Calculated properties

We ran r2SCAN+rVV10 on the band of the Si-O stretch of O bonded to Mo and Si (mixed with the symmetric Mo-O stretch of O bonded to Mo and Si; the higher in wavenumber of 2 such; one mode per cell) at the reacting site before the step O-H* + (O)2MoCl3* → (O)3MoCl2* + HCl (earlier: MoCl5 binds at O-H and loses Cl as HCl, then the grafted group loses Cl as HCl to another O-H) on SiO2 (amorphous, surface OH: 4.1 nm⁻²) (cell covering 1.5 square nanometres) (remark: one small patch, and a learned potential made the glass) and found that its mean length of the stretching bonds is 1.647 Å.